{"compound": "sinoite (disilicon dinitride oxide)", "system": "Cr(Si), charge -2, spin 2, about C1 symmetry, nucleus: Si with 1 O at 1.65 Å and 3 N at 1.65 to 1.76 Å, 3.22 Å from the atom with the most spin", "method": "r2SCAN on HSE06 geometries", "remark": "the isotropic part lacks core polarization", "Si-29 contact hyperfine constant [MHz]": -7.37, "anisotropic HF interaction constant b for ²⁹Si (defined by A∥ = a + 2b) [MHz]": -0.53}
{"compound": "bare (110)-oriented Mo", "system": "band of the skeletal bend at Ru bonded to six C and three Mo (one mode per cell) at the reacting site after the step Ru(dmbd)(CO)3 → Ru(dmbd)(CO)2* + CO* (dmbd = 2,3-dimethylbutadiene), cell area 1.1 nm²", "method": "rev-vdW-DF2", "remark": "not checked against measurements; the product may have lower forms", "IR band intensity per simulation cell (electric field along the surface normal) [km/mol]": 0.1}
{"compound": "a-Ga-Zn-O (cation ratio Ga:Zn = 1:1)", "system": "Ga atom (with a share of the trapped electrons; neighbours O at 1.86 and 1.94 Å; H at 1.59 Å; nearest metal Zn at 2.39 Å; 1.39 Å from the defect) at an O vacancy with one H 2.4 Å away (charge -1; as H on metal; the missing O was bonded to 1 Ga and 2 Zn; the metals nearest to the vacant site are Ga at 1.4 Å, Zn at 1.6 Å, Zn at 1.7 Å, Ga at 3.3 Å and Ga at 3.4 Å)", "method": "HSE06 on r2SCAN geometries", "remark": "such values missed their lab check; a learned potential made the glass; metals trap two of the electrons", "⁷¹Ga quadrupole coupling C_Q (eQV_zz/h) [MHz]": 21.0, "electric field gradient asymmetry parameter": 0.66}
{"compound": "InAlP2 (P-4m2) with Si on 3.12% of the In sites (3.4×10²⁰ cm⁻³)", "system": "ordered alloy, periodic array of neutral dopants, at the undoped r2SCAN lattice, no spin-orbit coupling", "method": "TASK on r2SCAN geometries", "remark": "not checked against measurements", "EV(doped) − EV(undoped) with the host cores aligned [eV]": -0.017, "VBM spectral weight [%]": 97, "Si contribution to the valence band maximum [%]": 0.1, "CBM shift upon doping, with host-core alignment [eV]": -0.108, "fraction of spectral weight preserved at the conduction band edge [%]": 85, "silicon character of the conduction band edge [%]": 5.8}